DFT results

Ge9Se16F4 [I-4] | r2SCAN+rVV10 | formation energy per atom -0.67 eV/atom
Mo₄Cd₃CaSr₄Ba₄O₂₄ [P-1] | r2SCAN | formation energy per atom -2.62 eV/atom
Bi₁₅Ni₂₆S₁₆ [Pm], (0 0 1) facet | r2SCAN (remark: on the Ni5S8 side of (001), next to Ni) | r2SCAN final-state (FS) energy of H₂ split into neighbouring adsorbates -0.32 eV
Ga₂Zn₃IrNi₆ [P-3m1] | r2SCAN | formation energy per atom -0.20 eV/atom